First-principles data

DFT (r2SCAN) gives the (101) surface of tetragonal Ni2B (nickel boride) (#140) (4.8 Å slab) a surface energy of 2.45 J/m^2.
DFT (PBE) predicts that the (010) surface of orthorhombic GaNbO4 (gallium niobium oxide) (#65) (13.4 Å slab) has an E_vac − E_VBM of 7.33 eV.
MACE-MPA-0 (machine-learned potential) gives the (110) surface of tetragonal Na2HgO2 (sodium mercury oxide) (#139) (7.4 Å slab) a surface energy of 0.24 J/m^2.
DFT (PBEsol) gives monoclinic Ti4Al3Si5 (titanium aluminum silicide) (#8) a mean interatomic distance between silicon and its 8 nearest neighbouring atoms of 2.630 Å and a mean interatomic distance between aluminum and its 8 nearest neighbouring atoms of 2.650 Å.
DFT (PBEsol) predicts that the (11-20) surface of trigonal Pd-Au-Sn compound PdAuSn2 (#164) (8.3 Å slab) has a surface energy of 1.00 J/m^2.
AM05 predicts that the (101) surface of SnSi2 (I41/amd) (8.0 Å film, hydrogen-capped) has an E_vac − E_VBM of 4.30 eV.
DFT (r2SCAN) gives orthorhombic VTiGe2Si2 (#22) a cell length a of 4.786 Å, a b of 8.293 Å and a c of 8.549 Å.
DFT (r2SCAN) predicts that a neutral lithium interstitial in monoclinic MnMoO4 (manganese molybdenum oxide) (#13) (periodic cell with 24 atoms) (remark: not the ground state) has a net μ_spin per cell of 11.01 μB and a largest local spin magnetic moment μ_spin of 2.472 μB.
DFT (r2SCAN) predicts that tin-site arsenic in rhombohedral SnSi3 (tin silicide) (#160) (As doping level: 14.3%) has a cell length a of 4.006 Å, a c of 19.84 Å, a mean distance between the dopant and its 4 nearest neighbours of 2.426 Å and a volume change per atom of -2.183 %.
DFT (r2SCAN) predicts that the (11-20) surface of rhombohedral Al4GaAs3Sb2 (#160) (8.3 Å slab) has an electron affinity (EA) of 4.09 eV.
DFT (r2SCAN) gives a sheet of In6Te3Se2S (Cm) (2 layers) (remark: doubtful) an E_vac − E_VBM of 5.30 eV.
MACE-MPA-0 (machine-learned potential) predicts that a neutral tellurium-site vacancy (next to 3 Ge and 3 Sc) in trigonal ScGe2SbTe5 (#156) (36-atom supercell, referenced to the pure elements) (remark: doubtful: it includes the strain energy of another functional's geometry) has a formation energy E_f of 2.55 eV.
HSE06@PBE gives a 2D form of rhombohedral InGaS2 (indium gallium sulfide) (#160) (2L) (remark: doubtful) an E_vac − E_VBM of 6.79 eV.
DFT (PBEsol) gives monoclinic YSc4InN6 (yttrium scandium indium nitride) (#12) a cell length a of 5.585 Å, a b of 9.758 Å and a c of 5.582 Å.
DFT (PBEsol) predicts that bismuth-site germanium in trigonal Ba-Mg-Bi compound BaMg2Bi2 (#164) (1 out of 12) has a cell length a of 4.826 Å, a c of 8.127 Å, a mean distance between the dopant and its 4 nearest neighbours of 2.750 Å and a volume change per atom of -1.538 %.
SevenNet-l3i5 (machine-learned potential) predicts that KScO2 (R-3m) has a volume of 14.1 A^3/atom.
rev-vdW-DF2 gives the (010) surface of orthorhombic PdSi (3.5 Å slab) (remark: doubtful: it includes the strain energy of another functional's geometry) a surface energy of 1.61 J/m^2.
PBEsol+U predicts that orthorhombic NbTiSrBaO6 (#47) has a density of states N(E) averaged over approximately E_F ± 0.4 eV of 0.226 states/eV per atom.
rev-vdW-DF2 predicts that a 2D form of orthorhombic PAsO4 (#62) (2L) has a calculated direct band gap of 4.006 eV.
PW91 predicts that the (10-10) surface of NaBaP (P-62m) (6.8 Å film) has an E_vac − E_VBM of 1.89 eV.
DFT (LDA) predicts that titanium-site vanadium in triclinic Hf2TiS6 (hafnium titanium sulfide) (#2) (1 out of 4) has a net μ_spin per cell of 1.015 μB and a largest local spin magnetic moment μ_spin of 0.801 μB.
DFT (LDA) gives the (11-20) surface of Hg2STe (R3m) (4.3 Å film) an E_vac − E_VBM of 5.37 eV.
CHGNet 0.3.0 (machine-learned potential) predicts that a 2D form of Pt3HfS3Te4Se has a mixing enthalpy ΔH_mix with respect to HfPt3S3Se5 and HfPt3S3Te5 in the same 2D structure of 2.628 meV atom⁻¹.
DFT (PBE) gives the (010) surface of orthorhombic TiRuO4 (titanium ruthenium oxide) (#65) (10.0 Å slab) a vacuum work function of 5.68 eV.